Simulation summary

Task: estimate the DFT-r2SCAN result for rhombohedral Ag3LiCs2F12 in R-3.
Answer: magnitude of the Li quadrupole coupling constant 0.017 MHz, highest nuclear quadrupole resonance frequency of lithium 0.008 MHz, EFG Vzz (Ag) -22.1 ×10²¹ V/m² and (Vxx − Vyy)/Vzz at the Ag site 0.05

Task: estimate the r²SCAN+U result for MgMn2O4 in Cm.
Answer: electron density-of-states effective mass 2.9 m0, conduction band effective density of states Nc at 300 K 1.2e+20 cm^-3, energy offset of the next same-spin conduction band 0.41 eV, effective mass of holes 2.4 m0, m*_DOS,h 3.5 m0 and hole effective density of states (Nv) at 300 K 1.7e+20 cm^-3

Q: What does r²SCAN+rVV10 give for cubic CuTlFr2Br6 in Fm-3m?
A: The R at λ = 450 nm is 7 %, the R at λ = 550 nm is 3 %, the R at λ = 633 nm is 16 % and the R at λ = 650 nm is 28 %.

Task: estimate the r²SCAN+rVV10 result for triclinic C8H9N3O2S2 in P-1.
Answer: ΔE_hull 252 meV atom⁻¹, E_coh per atom 4.69 eV atom⁻¹ and ρ 1.70 g cm⁻³

Q: What does r²SCAN+U give for Na2LiPuCl6 in R3?
A: The saturation magnetisation μ_0M_s is 0.23 T.

Task: estimate the DFT-r2SCAN result for tetragonal GaRuFeHf in I-4m2.
Answer: Hf 5d PDOS at EF (states/eV/Hf atom) 0.092, Fe 3d PDOS at EF (states/eV/Fe atom) 0.35, Ru 4d PDOS at EF (states/eV/Ru atom) 0.15, Ga 4s PDOS at EF (states/eV/Ga atom) 0.003 and Ga 4p PDOS at EF (states/eV/Ga atom) 0.063

Q: What does DFT-HSE06 give for Na2AlVF7 in Imma?
A: The max abs(m) in V atomic spheres is 2.24 Bohr magnetons.

Q: What does DFT-r2SCAN give for tetragonal Ga2CuPtCa in I-4m2?
A: The Fermi-level density of states g(EF) in the presence of SOC is 0.46 per eV per atom.